LiCaVO4 [I-4] | DFT (r2SCAN) | E_f -2.84 eV/atom
WCo3B4 [#6] | DFT (r2SCAN) | E_f -0.21 eV/atom
Sr2NiN2 [#139] | DFT (r2SCAN) | E_f -0.73 eV/atom
LiRh4Al8 [#139] | DFT (PBE) | E_f -0.68 eV/atom
NaSnP [#186] | hybrid DFT (HSE06) | E_f -0.31 eV/atom
Sr3In2Si3O12 [#230] | DFT (r2SCAN) | E_f -2.90 eV/atom
MgZnMn2O4 [#6] | r2SCAN+U | E_f -2.14 eV/atom
cesium niobate [#99] | r2SCAN+rVV10 | E_f -2.73 eV/atom
HfNiPH [#62] | DFT (PBE) | E_f -0.68 eV/atom
BaGe5 [#74] | DFT (r2SCAN) | E_f -0.19 eV/atom
MnAs2 [#24] | DFT (r2SCAN) | E_f -0.15 eV/atom
Mn2FeCo3Si3 [#38] | DFT (r2SCAN) | E_f -0.38 eV/atom
NaMn2AsO6 [R3] | DFT (r2SCAN) | E_f -1.82 eV/atom
Pa3As4 [#220] | DFT (PBEsol) | E_f -1.04 eV/atom
MnF3 [C2/m] | r2SCAN+U | E_f -2.69 eV/atom [experiment: MnF3 (C2/c): formation enthalpy -1071 kJ/mol, or -2.775 eV/atom (298.15 K)]
ZnBe2Te3 [#44] | r2SCAN+rVV10 | E_f -0.48 eV/atom